formula & symmetry & case & method & remark & result \\
\hline
solid Ca(C11H14F6NO3)2 (C11H14F6NO3 has SMILES CCOCCOCCN=C(C=C([O-])C(F)(F)F)C(F)(F)F) & - & molecular crystal, space group P21, Z = 4 per primitive cell, hypothetical packing taken from the Ba analogue & rev-vdW-DF2 & - & average Ca–O bond length 2.520 angstrom; average Ca–N bond length 2.770 angstrom; closest intermolecular C···H contact 2.55 angstrom; closest intermolecular F···H contact 2.26 angstrom; closest intermolecular H···H contact 2.05 angstrom; closest intermolecular Ca···C contact 4.06 angstrom \\
a Si dangling bond (backed by two Si and one Ge) near the interface of SiO2 on Si0.75Ge0.25(110) strained to Si & - & 0.8 Å into the Si0.75Ge0.25 from interface 2, total charge 0, reaction: Si-H → bare Si + H in a nearby bond & r2SCAN meta-GGA & one path at one site in one model; more than one step, with one saddle converged; the same calculation in HSE06 missed its lab check & forward energy barrier 2.61 eV \\
fluorinated monoclinic HfO2(-111), with 18.3 F per nm² & - & surface Hf atom (bonded to 4 F and 4 O; 2.2 Å below the adsorbate-free surface's top heavy atom; one of 2 alike) beside intact adsorbed CoCp(CO)2, coverage 0.76 per nm² & PBEsol ΔSCF on r2SCAN+rVV10 geometries & its lab check passed, but had no case like this; the surface is metastable, as it has a lower form; a bond of the surface opens; less sure, as electrons probably drifted into a level that the hole pulls down; less sure for a transition metal in a compound & Hf 4f7/2 core-level shift with respect to the substrate line 0.95 eV \\
the transition state for diffusion of N into the Al-terminated θ-CuAl2(001) surface & - & the most weakly bound atom of an adsorbed layer of 9.6 N atoms/nm² (7 per cell), with the others left on the surface, between its most stable site up to 2.15 Å deep and that 2.15 to 5 Å deep & rev-vdW-DF2 & the layer reconstructs the surface, and other reconstructions may be lower; a whole plane shifted sideways, so it may depend on the slab's size; the saddle leads to a state with another adatom moved & largest shift in a host atom's position caused by all nitrogen atoms in the cell 1.41 angstrom; elastic energy stored in the cell's host lattice by all its nitrogen atoms 3.84 eV \\
wurtzite GaN & - & (Sc$_{\mathrm{Ga}}$–Zn$_{\mathrm{Ga}}$) defect complex, charge 0, spin 1/2, about Cs symmetry, nucleus: Sc with 4 N at 2.06 Å, part of the defect, 5.05 Å from the atom with the most spin & DD-PBE0 on HSE06 geometries & not checked against measurements & ⁴⁵Sc quadrupolar coupling constant C$_Q$ -5.08 MHz \\
bilayer of GaSe-type Ga2SSe (S-Ga-Ga-Se from the bottom) on H-MoTe2 in AbA CbbC stacking & - & registry given bottom first, anions in caps, strained to a shared lattice constant a & DFT-LDA & not checked against measurements & VBM relative to the vacuum level above -5.013 eV; conduction band edge with respect to the vacuum level above the slab -3.960 eV \\
HfSiO4 & I41/amd & Cu on Hf's site, charge -2, spin 1/2, about C2v symmetry, nucleus: Hf with 8 O at 2.01 to 2.30 Å, 3.57 Å from the atom with the most spin, mean of 2 alike & HSE06 hybrid DFT & - & site spin magnetisation (Voronoi-cell integration) 0.000 electrons \\
the reaction SiH4* → SiH3* + H* on Si-terminated Mo3Si(110) precovered with 17.7 Si per nm² & - & 1.35 nm² cell & rev-vdW-DF2 & the saddle has no imaginary mode on a rigid slab; the search may have missed a lower arrangement of the layer & Si–H distance in the transition state, breaking bond 1.89 angstrom; transition-state net Bader charge of the adsorbate -0.46 e; zero-point energy correction to the forward activation energy -0.05 eV \\
P-4m2 Si$_3$Ge with 1.9×10²⁰ Al atoms/cm³ occupying 0.521% of the Si positions & - & ordered alloy, neutral dopants (periodic supercell), site neighbored by 2 Si and 2 Ge, pristine r2SCAN lattice, site symmetry mm2, spin-orbit coupling excluded & LAK on r2SCAN geometries & not checked against measurements; another form is close in energy, and other methods may prefer it & rigid-band E$_V$ − E$_F$ of the undoped host at the same hole density 0.120 eV; DOS at the Fermi level in the rigid-band approximation (undoped host, same hole density) 2.6e+21 per eV per cm³ \\
3-atom cluster of niobium on an α-cristobalite SiO$_2$(101) slab terminated with 4.9 single silanols nm⁻² & - & lowest-energy flat-lying configuration & r2SCAN+rVV10 & may include a change of the surface itself & minimum intra-cluster Nb-Nb bond length 2.37 angstrom; nearest-neighbour distance to surface O 2.18 angstrom; Q$_{Bader}$ of the cluster 1.13 e; Σm_Hirshfeld over the cluster atoms (spin only) 1.0 μ_B; E$_{adh}$, frozen free-cluster reference (positive = bound) 2.53 eV \\
MgO & Fm-3m & N on O's site, net spin 1 μB at charge +2 and 2 μB at charge +1 & DD-r2SCAN & one charge is never the lowest (negative U); one vibration describes it poorly; the carrier moves to other atoms on the way, and a lower barrier may exist; such barriers missed their lab check, and real ones can be far lower & electron capture barrier E$_b$ (classical, CCD, initial charge state q = +2) 0.76 eV \\
gas-phase ligand exchange Ni(dmap)2 + AlH3 → NiH(dmap) + AlH2(dmap) & - & dmap: 1-dimethylamino-2-propoxide & r2SCAN-D4//ωB97X-D3(BJ) & not checked against measurements; the saddle lies below the separated products; spin-contaminated & H(TS) − H(separated reactants) at 298 K on the singlet (S = 0) surface -150.4 kJ/mol \\
H:Si$_{0.5}$Ge$_{0.5}$(100)-(2×1) with both atoms of every dimer singly H-terminated & - & surface Si atom (bonded to Si and 2 Ge, and to Ga of the adsorbate; level with the adsorbate-free surface's top heavy atom) beside the adsorbed product of the step Si-H* + GaMe3 → Si-GaMe2* + CH4, 0.82 nm⁻² coverage & r2SCAN on r2SCAN+rVV10 geometries & one random arrangement of the alloy; the product may have lower forms & net Bader charge of the silicon atom in the ground state 0.08 e; Bader charge of Si with the core hole (hole charge included) -0.89 e \\
IrSi & Pnma, no. 62 & MnP structure with b < a < c, sheared on the (101) plane in the [010] direction, remaining stresses relaxed to zero & RPBE & the same calculation in r2SCAN missed its lab check; in r2SCAN an instability sets in before the peak & theoretical strength in shear τ$_{th}$ (first local maximum of the Cauchy stress) 10.4 GPa \\
the aqueous cleavage of the Ge-N bond of GeF3-NH2 (a cluster model of the oxidised surface of a nitride of Ge) by F⁻ & - & 3 further explicit waters, etchant at 1 mol/L, associative path & ωB97M-V/C-PCM//B3LYP-D4 & this method missed its lab check & ΔG(separated reactants → reactant complex) at 25 °C 31.4 kJ/mol; ΔG(INT1, adduct) at 25 °C relative to separated reactants -29.2 kJ/mol; Gibbs free energy of TS2 (2 H transfers) relative to the separated reactants at 25 °C -8.7 kJ/mol; Gibbs energy ΔG of the 2nd intermediate (addition complex) relative to the infinitely separated reactants at 25 °C -48.1 kJ/mol; TS3 Gibbs energy vs. free reactants (2 H transfers, 25 °C) -29.5 kJ/mol; Gibbs free energy of the third intermediate (adduct) relative to the separated reactants at 25 °C -56.7 kJ/mol \\
monoclinic (P21/c) HfO2 with La on 12.5% of the cation sites and compensating vacancies on 3.12% of the O sites, with the dopants filling adjacent cation planes in turn, normal to the polar phase's a axis & - & stress-free, Hf28La4O62 cell & HSE06 hybrid DFT & not checked against measurements & smallest pseudocubic lattice constant 5.196 angstrom; intermediate edge length of the pseudocubic cell 5.199 angstrom; max(a$_{pc}$, b$_{pc}$, c$_{pc}$) 5.368 angstrom \\